Calculated properties

ordered PtS0.75Se1.25 (space group P3m1, No. 156), shear strain of +4.5% between the [0001] and [1-100] directions by DFT (LDA) → density of states within about 0.4 eV of the Fermi level 0.235 states/eV per atom
C2Hf3N (space group C2/m, No. 12) by DFT-r2SCAN → density of states within about 0.4 eV of the Fermi level 0.175 states/eV per atom
C2CrTa3 (space group P6_3/mmc, No. 194) by revTPSS → density of states within about 0.4 eV of the Fermi level 0.566 states/eV per atom
Ca3Cu2O6Zn (space group P2/m, No. 10), at the lattice parameters of Ca3CdCu2O6 by PBE+D3(BJ) → density of states within about 0.4 eV of the Fermi level 0.164 states/eV per atom
BiPb11 (space group Pmm2, No. 25), under uniaxial strain of -0.8% in the [001] direction by optB88-vdW (remark: doubtful) → density of states within about 0.4 eV of the Fermi level 0.522 states/eV per atom
ordered Si0.25Ge1.75Mo (space group Pm, No. 6), +1% (001) biaxial strain by DFT-PBE → density of states within about 0.4 eV of the Fermi level 0.151 states/eV per atom, energy relative to the unstrained cell 3.190 meV/atom, mean in-plane stress, positive in tension 3.200 GPa
NbO4W (space group Pmn2_1, No. 31), shear strain of +4.5% between the [100] and [001] directions by r2SCAN+rVV10 → density of states within about 0.4 eV of the Fermi level 0.393 states/eV per atom
AlAsGaN (space group Pm, No. 6) by DFT-PBE → density of states within about 0.4 eV of the Fermi level 0.053 states/eV per atom
Co6Ge6Hf (space group P6/mmm, No. 191) by DFT-r2SCAN → density of states within about 0.4 eV of the Fermi level 0.598 states/eV per atom
ordered Sn0.4375Ge0.1875Si0.375 (space group Pm, No. 6), +1.5% (010) biaxial strain by DFT (LDA) → density of states within about 0.4 eV of the Fermi level 0.166 states/eV per atom
Co6Ge6Sc (space group P6/mmm, No. 191) by DFT-r2SCAN → density of states within about 0.4 eV of the Fermi level 0.556 states/eV per atom
Cd5Li2 (space group P4/mbm, No. 127), at the lattice parameters of Li2Sn5 by AM05 (remark: doubtful) → density of states within about 0.4 eV of the Fermi level 0.344 states/eV per atom
Mo2Nb2SSe7 (space group P3m1, No. 156) by GFN1-xTB (tight binding) → density of states within about 0.4 eV of the Fermi level 0.543 states/eV per atom
RuSiTa (space group Ima2, No. 46), +2% (001) biaxial strain by DFT-PBEsol → density of states within about 0.4 eV of the Fermi level 0.689 states/eV per atom, energy relative to the unstrained cell 13.07 meV/atom, mean in-plane stress, positive in tension 7.216 GPa
FeO6OsSr2 (space group P4/mmm, No. 123), ordered P4/mmm structure with 33% unlike-atom pairs by DFT-PBEsol (remark: doubtful) → density of states within about 0.4 eV of the Fermi level 0.396 states/eV per atom, largest spin moment on one atom 3.568 μB
MoNi8V3 (space group C2/m, No. 12), shear strain of +3.6% between the [001] and [010] directions by DFT-PBEsol → density of states within about 0.4 eV of the Fermi level 0.805 states/eV per atom, energy relative to the unstrained cell 6.639 meV/atom, shear stress 5.282 GPa
MoRu6Si6 (space group P6/mmm, No. 191), at the lattice parameters of Ni6MoSi6 by DFT-PBE → density of states within about 0.4 eV of the Fermi level 0.673 states/eV per atom
TaAsCl (space group P-3m1) by DFT (LDA) → density of states within about 0.4 eV of the Fermi level 0.451 states/eV per atom
Sn4C9Si3 (space group P3m1) by DFT-r2SCAN → density of states within about 0.4 eV of the Fermi level 0.093 states/eV per atom
WZrC2 (space group P3m1) by DFT-PBE → density of states within about 0.4 eV of the Fermi level 0.355 states/eV per atom
Hf3Ta2S2Se8 (space group Cm), +2% biaxial strain in the (010) plane by DFT-PBE → density of states within about 0.4 eV of the Fermi level 0.318 states/eV per atom
AuPdSn2 (space group P-31m, No. 162), at the lattice parameters of AuCuSn2 by DFT-PBEsol (remark: doubtful) → density of states within about 0.4 eV of the Fermi level 0.398 states/eV per atom
NbSe4W (space group P-3m1, No. 164) by PBE+D3(BJ) → density of states within about 0.4 eV of the Fermi level 0.384 states/eV per atom
Nb2Mo2Se3Te5 (space group P3m1) by DFT-PBE (remark: doubtful) → density of states within about 0.4 eV of the Fermi level 0.475 states/eV per atom